HSE06 on r2SCAN geometries run on amorphous 5:1:3 indium-gallium-zinc oxide, O atom (bonded to 2 In, 1 Ga and 1 Zn at 1.87 to 2.43 Å), pristine structure from quench run 2 (remark: such values missed their lab check; a learned potential made the glass) finished: C_Q (e²qQ/h) of ¹⁷O = 2.08 MHz
ωB97M-V/SMD//B3LYP-D4 run on aqueous cleavage of the Al-F bond of AlF2(H2O)3-F by F⁻, microsolvated by 3 extra waters, 1 mol/L etchant, metal binds the entering ligand first (remark: this method missed its lab check) finished: G(reactant complex) − G(separated reactants) at 25 °C = -4.8 kJ mol⁻¹, ΔG‡(TS1) vs. separated reactants (Al–F formation, 25 °C) = 24.0 kJ mol⁻¹, relative Gibbs energy ΔG of the intermediate (bond uncleaved, incoming non-water group bound to the metal, 25 °C, separated reactants as zero) = -22.4 kJ mol⁻¹, ΔG of TS2 vs. separated reactants (Al–F cleavage, 25 °C) = 23.3 kJ mol⁻¹, ΔG of the product complex vs. separated reactants (25 °C) = -3.6 kJ mol⁻¹
rev-vdW-DF2 run on CH3CH(CH2)OH(a) → CH3C(CH2)OH(a) + H(a) on the Ru(0001) facet (remark: not checked against measurements) finished: reaction energy at infinite separation of the adsorbed species = -0.43 eV
r2SCAN meta-GGA run on MgO (space group #225), pure shear stress on the (111) plane in the [11-2] direction finished: true shear stress τ at γ = 1.4% = 1.75 GPa, true shear stress τ at γ = 3.5% = 4.42 GPa, true shear stress τ at γ = 7% = 8.87 GPa, true shear stress τ at γ = 10.5% = 13.2 GPa, true shear stress τ at γ = 14% = 17.1 GPa, true shear stress τ at γ = 17.5% = 20.6 GPa
r2SCAN meta-GGA run on corundum (Al2O3), O monovacancy (V_{O}), global-minimum configuration found for each charge state (remark: not checked against measurements) finished: relaxation volume ΔV_rel of the +2 charge state, Fermi energy at the valence band edge = 4.0 Å^3, ΔV_rel (q = +2, EF = EC) = 19.9 Å^3, change in formation energy per unit tensile biaxial strain in the (001) plane for charge state +2 with the Fermi level at the valence band maximum = 58 meV/%, strain sensitivity of the defect formation energy under [100] uniaxial tensile stress, signed minimum over orientations (q = +2, Fermi level at VBM) = 10 meV/%, upper limit over orientations of the formation energy vs. tensile strain slope, uniaxial stress along [100], charge +2, Fermi energy at the valence band edge = 26 meV/%
r2SCAN meta-GGA run on one excess Be atom in hydrogenated a-SiCN at 39 at.% H, total charge 0, sample mean over the set of cells (remark: not checked against measurements; the glass is a bond-switching model; a lower path may be missing) finished: activation barrier for moving 10 Å from the ground-state site = 3.72 eV
TASK on r2SCAN+rVV10 geometries run on a shorted capacitor of wurtzite AlN (0001) between TiN(110) electrodes, 8 cation planes thick, rock-salt TiN strained to fit the film, abrupt single-domain model (remark: the same calculation in r2SCAN+rVV10 missed its lab check; the electrode is strained by up to 6.0%; includes any change in the interface's bonding) finished: ΔφBn on switching P from pointing toward the electrode to pointing away from it = 1.56 eV
harmonic transition-state theory on RPBE//rev-vdW-DF2 run on transfer of one acetylacetonate ligand from adsorbed Ir(acac)3 to the Ir(111) surface to leave adsorbed Ir(acac)2, acac: acetylacetonate (remark: the barrier may be far too high, as the path may not begin at the reactant's lowest pose; DFT didn't follow the whole path; the reactant is unbound in this method, so this means little) finished: log10(k1/s⁻¹), forward step, T = 200 °C = 0.4, log10(k1/s⁻¹), forward step, T = 300 °C = 2.8, log10(k1/s⁻¹), forward step, T = 400 °C = 4.5